{"compound": "stack of α-In2Se3-type Ga2Se3 (fourfold side up), α-In2Se3-type Ga2Se3 (fourfold side down) and α-In2Se3-type Ga2Se3 (fourfold side down) (bottom to top) in AcBbA BaAcB AbBcA stacking", "system": "stacking order: bottom → top, anions: uppercase", "method": "optB86b-vdW", "remark": "not checked against measurements", "lattice constant (fixed at the lone layer's) [Å]": 3.800}
{"compound": "R-type 2L-WS2 in a sliding-induced stacking transition from AbA BcB to AbA CaC", "system": "4 GPa pressure applied perpendicular to the layers, first letter is the lowest site, anion sites in capitals", "method": "optB86b-vdW", "remark": "not checked against measurements", "lattice constant (fixed at the lone layer's) [Å]": 3.168, "change in the electrostatic potential step (vacuum above minus below) [mV]": 220.4, "switchable 2D polarization (half the magnitude of the change in the vertical dipole per area) [pC/m]": 0.976, "2D elastic constant C11 of one layer [N/m]": 151.2, "2D elastic constant C12 of one layer [N/m]": 31.5}
{"compound": "a parallel bilayer of WSe2 sliding from AbA BcB to AbA CaC stacking", "system": "at -2% biaxial strain, sites lettered from the bottom, anions in capitals", "method": "optB86b-vdW", "remark": "not checked against measurements", "lattice constant (fixed at the lone layer's with this strain) [Å]": 3.231, "change in the electrostatic potential step (vacuum above minus below) [mV]": 84.3, "switchable 2D polarization (half the magnitude of the change in the vertical dipole per area) [pC/m]": 0.373, "2D elastic constant C11 of one layer [N/m]": 147.4, "2D elastic constant C12 of one layer [N/m]": 26.1}
{"compound": "a 4-layer stack of InSe in AbbA BccB AbbA BccB stacking", "system": "sites lettered from the bottom, anions in capitals", "method": "optB86b-vdW", "remark": "not checked against measurements", "lattice constant (fixed at the lone layer's) [Å]": 4.022, "interlayer binding energy (per interface) [meV/Å²]": 18.83, "electrostatic potential step (vacuum above minus below) [mV]": -8.3, "out-of-plane 2D polarization (positive upward) [pC/m]": -0.073}
{"compound": "5-layer stack of BN in Ab Bc Cb Ba Ac stacking", "system": "stacking order: bottom → top, anions: uppercase", "method": "optB86b-vdW", "remark": "not checked against measurements", "lattice constant (fixed at the lone layer's) [Å]": 2.510, "interlayer binding energy (per interface) [meV/Å²]": 25.48, "electrostatic potential step (vacuum above minus below) [mV]": 432.6, "out-of-plane 2D polarization (positive upward) [pC/m]": 3.830}
{"compound": "MoS2 (4 ML, layer sequence AbA BcB AbA BcB)", "system": "stacking order: bottom → top, anions: uppercase", "method": "DFT (LDA)", "remark": "not checked against measurements", "lattice constant (fixed at the lone layer's) [Å]": 3.120, "electrostatic potential step (vacuum above minus below) [mV]": -84.9, "out-of-plane 2D polarization (positive upward) [pC/m]": -0.752}
{"compound": "180°-twisted (antiparallel) HfS2 bilayer whose stacking slides from AbC AcB to AbC BaC", "system": "in-plane lattice strained +2% along both axes, site letters run upward, cations lowercase and anions uppercase", "method": "optB86b-vdW", "remark": "not checked against measurements", "lattice constant (fixed at the lone layer's with this strain) [Å]": 3.685, "change in the electrostatic potential step (vacuum above minus below) [mV]": -51.4, "switchable 2D polarization (half the magnitude of the change in the vertical dipole per area) [pC/m]": 0.228, "2D elastic constant C11 of one layer [N/m]": 75.0, "2D elastic constant C12 of one layer [N/m]": 10.4}
{"compound": "an antiparallel bilayer of PtS2 sliding from AbC AcB to AbC BaC stacking", "system": "at -2% biaxial strain, sites lettered from the bottom, anions in capitals", "method": "DFT (LDA)", "remark": "not checked against measurements", "lattice constant (fixed at the lone layer's with this strain) [Å]": 3.448, "change in the electrostatic potential step (vacuum above minus below) [mV]": -275.2, "switchable 2D polarization (half the magnitude of the change in the vertical dipole per area) [pC/m]": 1.218, "sliding barrier [meV per unit cell]": 27.30, "sliding barrier per area [meV/Å²]": 2.651, "peak interlayer shear stress [MPa]": 687}
{"compound": "a stack of MoSe2, WSe2 and WSe2 (bottom to top) in AbA BaB AbA stacking", "system": "sites lettered from the bottom, anions in capitals, strained to a common lattice", "method": "optB86b-vdW", "remark": "not checked against measurements", "lattice constant [Å]": 3.295, "interlayer binding energy (per interface) [meV/Å²]": 25.32, "electrostatic potential step (vacuum above minus below) [mV]": 39.6, "out-of-plane 2D polarization (positive upward) [pC/m]": 0.351}
{"compound": "parallel H-MoTe2 bilayer switching from AbA BcB to AbA CaC stacking by interlayer sliding", "system": "0.5 GPa pressure applied perpendicular to the layers, first letter is the lowest site, anion sites in capitals", "method": "optB86b-vdW", "remark": "not checked against measurements", "lattice constant (fixed at the lone layer's) [Å]": 3.518, "change in the electrostatic potential step (vacuum above minus below) [mV]": 129.0, "switchable 2D polarization (half the magnitude of the change in the vertical dipole per area) [pC/m]": 0.571, "2D elastic constant C11 of one layer [N/m]": 89.4, "2D elastic constant C12 of one layer [N/m]": 19.7}
{"compound": "AbBcA BaCcB → AbBcA CbAaC sliding pathway of bilayer α-In2Se3 with its four-coordinate sides on the outside", "system": "0.5 GPa pressure applied perpendicular to the layers, first letter is the lowest site, anion sites in capitals", "method": "r2SCAN+rVV10", "remark": "not checked against measurements; a layer's own planes slip at some shifts, so it may keep its form only by symmetry", "lattice constant (fixed at the lone layer's) [Å]": 4.028, "change in the electrostatic potential step (vacuum above minus below) [mV]": -44.7, "switchable 2D polarization (half the magnitude of the change in the vertical dipole per area) [pC/m]": 0.198, "peak interlayer shear stress [MPa]": 428}
{"compound": "a stack of MoS2, WS2 and WS2 (bottom to top) in AbA BaB AbA stacking", "system": "sites lettered from the bottom, anions in capitals, strained to a common lattice", "method": "r2SCAN+rVV10", "remark": "not checked against measurements", "lattice constant [Å]": 3.173, "biaxial strain of the MoS2 layer [%]": 0.05, "biaxial strain of the WS2 layer [%]": -0.02, "interlayer binding energy (per interface) [meV/Å²]": 22.33, "electrostatic potential step (vacuum above minus below) [mV]": 31.5, "out-of-plane 2D polarization (positive upward) [pC/m]": 0.279}